Computed values

Q: What does r2SCAN+rVV10 give for the band of the symmetric Si-O stretch of OH bonded to Si (mixed with the bend of OH bonded to Si; motion of the slab's own bonds; one mode per cell) on amorphous SiO2 surface with 2.1 trimethylsiloxy and 2.1 OH groups per nm² (cell area 1.5 nm²) (remark: not checked against measurements; one small patch, and a learned potential made the glass)?
A: The IR intensity per cell with the field normal to the surface is 0.9 km/mol.

Q: What does r2SCAN+rVV10 give for the band of the antisymmetric Si-H stretch of SiH3 bonded to Si (one mode per cell) at the reacting site after the step SiH3Cl(g) → SiH3* + Cl* (at two bonded surface atoms (bare Si and bare Si)) on otherwise H-covered Si(110) (1.3 nm² cell) (remark: not checked against measurements; this method's intensities are noisy on Si and Ge, and weak ones by twofold or more; the product may have lower forms)?
A: The IR intensity per cell with the field normal to the surface is 5.3 km/mol.

Q: What does GGA-PBEsol give for the band of the scissor of NH2 bonded to Si (mixed with the antisymmetric deformation of CH3 bonded to N; one mode per cell) at the reacting site after the step N-H* + SiMe2(NMe2)2 → N-SiMe(NMe2)2* + CH4 on β-Si3N4(0001) with 6.0 NH2 and 6.0 NH per nm² (1.5 nm² cell) (remark: not checked against measurements; the product may have lower forms; rough, from few k-points)?
A: The per-cell infrared absorption intensity summed over x and y in the surface plane is 16 km/mol.

Task: estimate the r2SCAN+rVV10 result for the band of the bend of SiH bonded to two Ge (mixed with the bend of H bonded to two Si; the lower in wavenumber of 2 such; one mode per cell) at the reacting site after the step H* + H* → H2(g) (with both atoms from the first of two neighbouring top atoms that aren't dimerised (SiH-H and SiH-H); each site atom also has an outer H) on H-covered Ge(001)-2×1, with its top layer of Si (cell area 2.6 nm²) (remark: not checked against measurements; this method's intensities are noisy on Si and Ge, and weak ones by twofold or more; the product may have lower forms).
Answer: IR intensity per cell with the field normal to the surface 0.6 km/mol